crystal & space group & method & result \\
\hline
tetragonal La$_2$PdGa$_7$ & P$\bar{4}$m2 & r2SCAN & plasma frequency ω$_p$ 3.48 eV; Fermi-surface rms average of v$_F$ 5.11 ×10⁵ m/s; ρλ 22.3 ×10⁻¹⁶ Ω m²; ħω_p,min 2.49 eV; Drude plasma energy (maximum over directions) 3.88 eV; product of resistivity and electron mean free path along the most favourable axis 18.2 ×10⁻¹⁶ Ω m² \\
tetragonal Pt$_2$NiAl & I4/mmm & r2SCAN & plasma frequency ω$_p$ 5.50 eV; Fermi-surface rms average of v$_F$ 5.23 ×10⁵ m/s; ρλ 10.6 ×10⁻¹⁶ Ω m²; ħω_p,min 4.98 eV; Drude plasma energy (maximum over directions) 6.42 eV; product of resistivity and electron mean free path along the most favourable axis 9.12 ×10⁻¹⁶ Ω m² \\
tetragonal ordered Mg$_{2.5}$Zn$_{0.5}$RhIn & P4/mbm & r2SCAN & plasma frequency ω$_p$ 4.73 eV; Fermi-surface rms average of v$_F$ 6.10 ×10⁵ m/s; ρλ 15.1 ×10⁻¹⁶ Ω m²; ħω_p,min 3.48 eV; Drude plasma energy (maximum over directions) 6.55 eV; product of resistivity and electron mean free path along the most favourable axis 8.95 ×10⁻¹⁶ Ω m² \\
orthorhombic Ti$_2$VB$_4$ & Immm & r2SCAN & plasma frequency ω$_p$ 3.76 eV; Fermi-surface rms average of v$_F$ 3.71 ×10⁵ m/s; ρλ 14.0 ×10⁻¹⁶ Ω m²; ħω_p,min 3.11 eV; Drude plasma energy (maximum over directions) 4.06 eV; product of resistivity and electron mean free path along the most favourable axis 12.2 ×10⁻¹⁶ Ω m² \\
tetragonal Pd$_2$ScO$_4$ & I4$_1$/a & r2SCAN & plasma frequency ω$_p$ 3.09 eV; Fermi-surface rms average of v$_F$ 5.23 ×10⁵ m/s; ρλ 26.9 ×10⁻¹⁶ Ω m²; ħω_p,min 0.35 eV; Drude plasma energy (maximum over directions) 3.78 eV; product of resistivity and electron mean free path along the most favourable axis 18.0 ×10⁻¹⁶ Ω m² \\
monoclinic Nb$_2$PdSn & P2$_1$/m & r2SCAN & plasma frequency ω$_p$ 4.17 eV; Fermi-surface rms average of v$_F$ 4.68 ×10⁵ m/s; ρλ 15.0 ×10⁻¹⁶ Ω m²; ħω_p,min 2.47 eV; Drude plasma energy (maximum over directions) 5.12 eV; product of resistivity and electron mean free path along the most favourable axis 10.2 ×10⁻¹⁶ Ω m² \\
monoclinic ordered Mg$_{1.5}$Zn$_{0.5}$Pd$_3$ & P2$_1$/m & r2SCAN & plasma frequency ω$_p$ 4.51 eV; Fermi-surface rms average of v$_F$ 6.26 ×10⁵ m/s; ρλ 16.0 ×10⁻¹⁶ Ω m²; ħω_p,min 3.84 eV; Drude plasma energy (maximum over directions) 4.89 eV; product of resistivity and electron mean free path along the most favourable axis 13.4 ×10⁻¹⁶ Ω m² \\
hexagonal ScZrRh$_6$ & P6$_3$/mmc & r2SCAN & plasma frequency ω$_p$ 4.44 eV; Fermi-surface rms average of v$_F$ 3.33 ×10⁵ m/s; ρλ 9.66 ×10⁻¹⁶ Ω m²; ħω_p,min 4.31 eV; Drude plasma energy (maximum over directions) 4.50 eV; product of resistivity and electron mean free path along the most favourable axis 8.78 ×10⁻¹⁶ Ω m² \\
tetragonal Sc$_2$Fe$_5$GeB$_2$ & P4/mbm & r2SCAN & plasma frequency ω$_p$ 3.19 eV; Fermi-surface rms average of v$_F$ 3.14 ×10⁵ m/s; ρλ 18.3 ×10⁻¹⁶ Ω m²; ħω_p,min 2.50 eV; Drude plasma energy (maximum over directions) 4.24 eV; product of resistivity and electron mean free path along the most favourable axis 11.9 ×10⁻¹⁶ Ω m² \\
tetragonal YNi$_4$In$_6$ & I$\bar{4}$2m & r2SCAN & plasma frequency ω$_p$ 2.42 eV; Fermi-surface rms average of v$_F$ 4.00 ×10⁵ m/s; ρλ 35.0 ×10⁻¹⁶ Ω m²; ħω_p,min 2.28 eV; Drude plasma energy (maximum over directions) 2.49 eV; product of resistivity and electron mean free path along the most favourable axis 33.3 ×10⁻¹⁶ Ω m² \\
hexagonal TiNiGa & P$\bar{6}$2m & r2SCAN & plasma frequency ω$_p$ 2.25 eV; Fermi-surface rms average of v$_F$ 2.47 ×10⁵ m/s; ρλ 29.4 ×10⁻¹⁶ Ω m²; ħω_p,min 0.54 eV; Drude plasma energy (maximum over directions) 3.81 eV; product of resistivity and electron mean free path along the most favourable axis 10.7 ×10⁻¹⁶ Ω m² \\
hexagonal CaMgIn & P$\bar{6}$2m & r2SCAN & plasma frequency ω$_p$ 3.35 eV; Fermi-surface rms average of v$_F$ 6.78 ×10⁵ m/s; ρλ 34.0 ×10⁻¹⁶ Ω m²; ħω_p,min 1.15 eV; Drude plasma energy (maximum over directions) 5.57 eV; product of resistivity and electron mean free path along the most favourable axis 13.2 ×10⁻¹⁶ Ω m² \\
TiNbVW & F-43m & r2SCAN & plasma frequency ω$_p$ 5.49 eV; Fermi-surface rms average of v$_F$ 4.61 ×10⁵ m/s; ρλ 8.87 ×10⁻¹⁶ Ω m²; spin polarization of the current 22 % \\
Ca2Rh3PdGa4 & P-4m2 & r2SCAN & plasma frequency ω$_p$ 4.11 eV; Fermi-surface rms average of v$_F$ 5.60 ×10⁵ m/s; ρλ 17.1 ×10⁻¹⁶ Ω m²; ħω_p,min 3.34 eV; Drude plasma energy (maximum over directions) 4.45 eV; product of resistivity and electron mean free path along the most favourable axis 14.7 ×10⁻¹⁶ Ω m² \\
monoclinic Ac$_2$BiNiO$_6$ & C2/m & r2SCAN+U & plasma frequency ω$_p$ 1.11 eV; Fermi-surface rms average of v$_F$ 2.25 ×10⁵ m/s; ρλ 107 ×10⁻¹⁶ Ω m²; ħω_p,min 0.99 eV; Drude plasma energy (maximum over directions) 1.21 eV; product of resistivity and electron mean free path along the most favourable axis 94.1 ×10⁻¹⁶ Ω m² \\
monoclinic Sc$_2$PdGa$_2$ & C2/m & r2SCAN & plasma frequency ω$_p$ 3.05 eV; Fermi-surface rms average of v$_F$ 3.57 ×10⁵ m/s; ρλ 20.8 ×10⁻¹⁶ Ω m²; ħω_p,min 1.95 eV; Drude plasma energy (maximum over directions) 3.93 eV; product of resistivity and electron mean free path along the most favourable axis 13.1 ×10⁻¹⁶ Ω m² \\
monoclinic CaPtAuSb$_2$ & P2$_1$/m & r2SCAN & plasma frequency ω$_p$ 3.46 eV; Fermi-surface rms average of v$_F$ 6.58 ×10⁵ m/s; ρλ 28.8 ×10⁻¹⁶ Ω m²; ħω_p,min 2.50 eV; Drude plasma energy (maximum over directions) 4.46 eV; product of resistivity and electron mean free path along the most favourable axis 18.4 ×10⁻¹⁶ Ω m² \\
orthorhombic WFe$_3$ & Immm & r2SCAN & plasma frequency ω$_p$ 4.61 eV; Fermi-surface rms average of v$_F$ 4.56 ×10⁵ m/s; ρλ 11.3 ×10⁻¹⁶ Ω m²; ħω_p,min 4.26 eV; Drude plasma energy (maximum over directions) 4.85 eV; product of resistivity and electron mean free path along the most favourable axis 10.2 ×10⁻¹⁶ Ω m² \\
Sc5Ni2PtIn2 & P4/mbm & r2SCAN & plasma frequency ω$_p$ 2.90 eV; Fermi-surface rms average of v$_F$ 3.09 ×10⁵ m/s; ρλ 20.1 ×10⁻¹⁶ Ω m²; ħω_p,min 2.64 eV; Drude plasma energy (maximum over directions) 3.36 eV; product of resistivity and electron mean free path along the most favourable axis 17.4 ×10⁻¹⁶ Ω m² \\
monoclinic CsV$_5$Se$_8$ & C2/m & r2SCAN & plasma frequency ω$_p$ 0.55 eV; Fermi-surface rms average of v$_F$ 1.19 ×10⁵ m/s; ρλ 219 ×10⁻¹⁶ Ω m²; ħω_p,min 0.46 eV; Drude plasma energy (maximum over directions) 0.62 eV; product of resistivity and electron mean free path along the most favourable axis 170 ×10⁻¹⁶ Ω m² \\
DyPd2Si & Pnma & r2SCAN & plasma frequency ω$_p$ 2.43 eV; Fermi-surface rms average of v$_F$ 3.44 ×10⁵ m/s; ρλ 30.9 ×10⁻¹⁶ Ω m²; ħω_p,min 1.90 eV; Drude plasma energy (maximum over directions) 2.89 eV; product of resistivity and electron mean free path along the most favourable axis 22.5 ×10⁻¹⁶ Ω m² \\
tetragonal SrGa$_5$ & I4/mmm & r2SCAN & plasma frequency ω$_p$ 4.99 eV; Fermi-surface rms average of v$_F$ 9.20 ×10⁵ m/s; ρλ 19.7 ×10⁻¹⁶ Ω m²; ħω_p,min 1.49 eV; Drude plasma energy (maximum over directions) 6.02 eV; product of resistivity and electron mean free path along the most favourable axis 13.9 ×10⁻¹⁶ Ω m² \\
hexagonal Ir$_6$Sn$_5$B$_2$ & P$\bar{6}$2m & r2SCAN & plasma frequency ω$_p$ 3.17 eV; Fermi-surface rms average of v$_F$ 5.71 ×10⁵ m/s; ρλ 29.6 ×10⁻¹⁶ Ω m²; ħω_p,min 2.89 eV; Drude plasma energy (maximum over directions) 3.66 eV; product of resistivity and electron mean free path along the most favourable axis 21.1 ×10⁻¹⁶ Ω m² \\
rhombohedral AgTi$_3$S$_6$ & R$\bar{3}$ & r2SCAN & plasma frequency ω$_p$ 2.24 eV; Fermi-surface rms average of v$_F$ 3.05 ×10⁵ m/s; ρλ 31.5 ×10⁻¹⁶ Ω m²; ħω_p,min 1.18 eV; Drude plasma energy (maximum over directions) 2.62 eV; product of resistivity and electron mean free path along the most favourable axis 23.3 ×10⁻¹⁶ Ω m² \\